Calculations on a V_O-W_Hf pair in HfO4Zr (space group Pc) (polar orthorhombic phase, Hf and Zr in alternate (001) planes, charge -2, on the O site with 2 Zr at 2.04 to 2.16 Å and 1 Hf at 2.13 Å, atom: Zr with 6 O at 2.19 to 2.50 Å and 1 W at 2.70 Å, 1.8 Å from the defect) with r2SCAN ΔSCF (remark: such values missed their lab check, which had only other elements; less sure, as charge may have moved towards the hole) yield an E_B(Zr 3d) − E_B(Zr 3d, perfect crystal) of -2.22 eV and a ΔE_B(Zr 3d) due to final-state effects (vs. the pristine host) of -0.95 eV.
Calculations on a Zr atom (bonded to 1 H at 1.90 Å and 6 O at 2.16 to 2.30 Å; bonded to the added H; 1.3 Å into the orthorhombic Hf0.5Zr0.5O2 from the interface) at an O vacancy with added 2 H (charge -2; 0.1 Å into the amorphous SiO2 from the interface) in a stack of orthorhombic Hf0.5Zr0.5O2(100) film on an amorphous SiO2 substrate with HSE06 ΔSCF (remark: atoms' shifts narrowly missed their lab check; one small model of the interface; the alloy is an ordered stand-in) yield a change in the same atom's Zr 3d binding energy on introducing the defect of -2.41 eV.
With PBEsol ΔSCF on r2SCAN geometries, we obtain for C on O's site next to Cl on O's site in monoclinic ZrO2 (space group P21/c) (charge +3, on the O site with 3 Zr at 2.05 to 2.16 Å, atom: Zr with 5 O at 2.04 to 2.21 Å, 1 Cl at 2.45 Å and 1 C at 2.52 Å, 2.2 Å from the defect) (remark: such values missed their lab check, which had only other elements) an E_B(Zr 3d) − E_B(Zr 3d, perfect crystal) of 0.15 eV.
With r2SCAN ΔSCF, we obtain for a Zr_Hf-Zr_Hf pair in m-HfO2 (charge 0, atom: Zr with 7 O at 2.05 to 2.26 Å, part of the defect) (remark: such values missed their lab check, which had only other elements) a Zr 3d core-level binding energy shift relative to substitutional Zr on the Hf site in charge state 0 of 0.01 eV, an initial-state contribution to the Zr 3d core-level shift relative to substitutional Zr on the Hf site in charge state 0 of 0.00 eV and a Zr 3d XPS shift due to final-state effects (referenced to zirconium substituting for hafnium in the 0 charge state) of 0.01 eV.